We ran r2SCAN on the (1 0 0) B19 MgCd surface and found that its surface energy σ is 0.58 J m-2.